Calculated properties

Q: What does r2SCAN give for Pd replacing Ru at the I_1 fault, (0001) plane, in hexagonal elemental ruthenium (Ru) [No. 194] (remark: this method missed its lab check; the reference site may not be converged)?
A: The change in fault energy per 1% of sites, estimated for a dilute random solid solution is -11.1 mJ/m².

Task: estimate the r2SCAN (VASP) result for Bi replacing Au at the coherent twin interface with (111) twin plane in cubic gold (Au) [No. 225] (remark: this method missed its lab check).
Answer: change in fault energy per 1% of sites, estimated for a dilute random solid solution -1.4 mJ/m²

Q: What does r2SCAN (VASP) give for substitutional Al on the In site at the (111) intrinsic stacking fault in cubic indium monophosphide (InP) [No. 216] (in the q = 0 charge state) (remark: not checked against measurements; no larger than its uncertainty)?
A: The change in the fault energy per 1% of sites (of the In sites, estimated for a dilute random solution) is 0.0 mJ/m².

Q: What does r2SCAN give for Ge replacing Re at the I_2 fault, (0001) plane, in hexagonal rhenium (Re) [No. 194] (remark: this method missed its lab check; the reference site may not be converged)?
A: The change in fault energy per 1% of sites, estimated for a dilute random solid solution is 22.0 mJ/m².

Q: What does r2SCAN give for P replacing Os at the I_2 fault, (0001) plane, in hexagonal osmium (Os) [No. 194] (remark: this method missed its lab check; the reference site may not be converged; a lower structure may be missing)?
A: The change in fault energy per 1% of sites, estimated for a dilute random solid solution is -38.6 mJ/m².

Q: What does r2SCAN give for Li replacing Rh at the coherent twin interface with (111) twin plane in cubic elemental rhodium (Rh) [No. 225] (remark: this method missed its lab check)?
A: The change in fault energy per 1% of sites, estimated for a dilute random solid solution is -7.2 mJ/m².

Task: estimate the r2SCAN result for Sn replacing Hf at the I_2 fault, (0001) plane, in hexagonal hafnium metal (Hf) [No. 194] (remark: this method missed its lab check).
Answer: change in fault energy per 1% of sites, estimated for a dilute random solid solution -28.2 mJ/m²

Task: estimate the r2SCAN result for Ag replacing Zr at the I_2 fault, (0001) plane, in hexagonal zirconium (Zr) [No. 194] (remark: this method missed its lab check).
Answer: change in fault energy per 1% of sites, estimated for a dilute random solid solution -9.1 mJ/m²

Q: What does r2SCAN (VASP) give for Cu replacing Al at the coherent twin interface with (111) twin plane in cubic aluminium (Al) [No. 225] (remark: this method missed its lab check)?
A: The change in fault energy per 1% of sites, estimated for a dilute random solid solution is 1.6 mJ/m².

Q: What does r2SCAN give for substitutional Ta on the Pt site at the (111) intrinsic stacking fault in cubic platinum (Pt) [No. 225] (remark: this method missed its lab check)?
A: The change in fault energy per 1% of sites, estimated for a dilute random solid solution is -8.0 mJ/m².

Task: estimate the r2SCAN (VASP) result for substitutional Pb on the Ag site at the (111) intrinsic stacking fault in cubic metallic silver (Ag) [No. 225] (remark: this method missed its lab check).
Answer: change in fault energy per 1% of sites, estimated for a dilute random solid solution -1.4 mJ/m²

Q: What does r2SCAN give for Be on Cu's site at the extrinsic stacking fault on (111) in Cu [Fm-3m] (remark: this method missed its lab check)?
A: The change in fault energy per 1% of sites, estimated for a dilute random solid solution is -3.0 mJ/m².